{"formula": "an N dangling bond (backed by three Ga) with added Cl near the interface of Si3N4 on the polar faces of Al0.25Ga0.75N", "case": "1.0 Å into the Al0.25Ga0.75N from interface 2, the N face, (000-1), of Al0.25Ga0.75N against Si3N4", "xc": "r2SCAN meta-GGA", "remark": "one site in one model; a lower structure may be missing; the passivant also bonds to other atoms; the same calculation in HSE06 missed its lab check", "Et − Ev (+1/0), Al₀.₂₅Ga₀.₇₅N [eV]": 0.78}